- CdMn3In8O16 [P-4m2], temperature: 300, grain: 50: r2SCAN+U (remark: without scattering by spins) lattice thermal conductivity along the most conductive direction at 300 K (BTE, r2SCAN+U) 14.10 W/(m K), average κ<sub>L</sub> at 300 K without isotope scattering (r2SCAN+U, phonon BTE) 14.02 W/(m K), lattice thermal conductivity along the a axis at 300 K from the Boltzmann transport equation with r2SCAN+U 13.88 W/(m K), κ<sub>lat</sub>,b (300 K, BTE, r²SCAN+U) 13.88 W/(m K), κ<sub>ph</sub> ∥ c (300 K, BTE, r2SCAN with Hubbard U) 14.10 W/(m K)
- KPb2Mg2V3O12 [I41/acd], temperature: 300: r2SCAN+U lattice thermal conductivity along the most conductive direction at 300 K (BTE, r2SCAN+U) 1.07 W/(m K), average κ<sub>L</sub> at 300 K without isotope scattering (r2SCAN+U, phonon BTE) 1.05 W/(m K), four-phonon scattering fraction for heat-carrying modes at 300 K from the Boltzmann transport equation with r2SCAN+U 19.8 %, MFP above which phonons contribute half of κ<sub>L</sub> at 300 K from the Boltzmann transport equation with r²SCAN+U 1.8 nm, lattice thermal conductivity along the a axis at 300 K from the Boltzmann transport equation with r2SCAN+U 1.07 W/(m K), κ<sub>lat</sub>,b (300 K, BTE, r²SCAN+U) 1.07 W/(m K)